LDA run on ordered Mg₀.₅Zn₀.₅O(112̄0) slab (P3m1, trigonal), 9.8 Å slab finished: ionization energy = 6.2 eV
r²SCAN run on Al2Cu, (100) film, about 13 Å thick, with Ir for the outermost Cu finished: near-Fermi-level density of states (DOS, window half-width ≈ 0.2 eV) = 0.358 states/eV per atom
PET-MAD-S 1.6 (machine-learned potential) run on δ′-NbN (P63/mmc), Ta substituting for Nb, 1 in 18 finished: substitution energy = 0.1 eV
GGA-PBE run on ScBiO2Se (Cmcm) finished: volume = 18 Å³/atom